First-principles data

Compound & Symmetry & Case & Method & Remark & Formation energy [eV] \\
\hline
Ca$_2$RuNiGe$_2$ & P$\bar{4}$m2, #115 & Ge$_{\mathrm{Ru}}^{0}$, 24-atom supercell, referenced to the pure elements & PET-MAD-S 1.6 (machine-learned potential) & - & 0.77 \\
Mg$_4$GaSn$_3$ & P4/mmm, #123 & Sn$_{\mathrm{i}}^{0}$, 32-atom supercell, referenced to the pure elements & WC & doubtful: it includes the strain energy of another functional's geometry & 0.88 \\
Ru2IrNiAl4 & R-3m & neutral Ir-on-Al antisite (8-fold site), 32-atom cell, from the pure elements & PBEsol & - & 2.70 \\
Y$_2$CrMnO$_6$ & P2$_1$/c, #14 & V$_{\mathrm{Y}}^{0}$, 40-atom supercell, referenced to the pure elements & r2SCAN+rVV10 & not the ground state; doubtful: it includes the strain energy of another functional's geometry & 8.79 \\
RbSbS$_2$ & P$\bar{1}$, #2 & V$_{\mathrm{Rb}}^{0}$ (site 1 of 2), 32-atom supercell, referenced to the pure elements & LDA & doubtful: it includes the strain energy of another functional's geometry & 3.65 \\
YPtSi$_2$ & P2$_1$/m, #11 & Pt$_{\mathrm{Si}}^{0}$ (3-fold site), 32-atom supercell, referenced to the pure elements & SCAN+rVV10 & doubtful: it includes the strain energy of another functional's geometry & -1.33 \\
In$_8$P$_3$As$_5$ & R3m, #160 & V$_{\mathrm{In}}^{0}$ (site 3 of 8), 48-atom supercell, referenced to the pure elements & r2SCAN+D4 & doubtful: it includes the strain energy of another functional's geometry & 4.75 \\
Ba$_2$SrUO$_6$ & R$\bar{3}$, #148 & Sr$_{\mathrm{Ba}}^{0}$, 30-atom supercell, referenced to the pure elements & PBEsol & - & 0.13 \\
Ge$_8$S$_3$Te$_5$ & Pm, #6 & H$_{\mathrm{i}}^{0}$, 32-atom supercell, referenced to the pure elements & vdW-DF3-opt2 & doubtful: it includes the strain energy of another functional's geometry & 1.16 \\
TiCoGe$_2$ & P4/nmm, #129 & V$_{\mathrm{Ti}}^{0}$, 32-atom supercell, referenced to the pure elements & PBEsol & - & 2.89 \\
AcHgO$_6$I & P312, #149 & I$_{\mathrm{i}}^{0}$, 27-atom supercell, referenced to the pure elements & SevenNet-0 (machine-learned potential) & - & 1.66 \\
Ga3B2P5 & R3m & neutral Ga vacancy (site 1 of 3), 30-atom cell, from the pure elements & rMS-RPBEl & doubtful: it includes the strain energy of another functional's geometry & 2.77 \\